Crystal, Space group, System, Functional, Formation energy per atom [eV per atom]
CuMg4La, P-62m, -, r2SCAN, -0.13
Nd2NCl2F, Ibam, -, r2SCAN, -2.83
Cu2HgSiTe3S, Cm, -, r²SCAN+rVV10, -0.20
Ni40Si16C, C2/m, ISPIN = 1, r2SCAN, -0.36
OsTi15Hf8O48, P1, -, r2SCAN, -3.34
Ag8IrV7F48, P-1, -, r2SCAN, -2.44
ReTaSi, Ima2, -, r2SCAN, -0.55
AuPt2Th2, P4/mbm, -, r2SCAN, -1.17
Zn8Cd3MgTe12, P1, -, HSEsol, -0.60
NiSrN, P42/mmc, -, r2SCAN, -0.64
TcK2N3, Cmcm, -, r2SCAN, -0.32
Hf7SrLiO16, P1, -, PBEsol, -3.30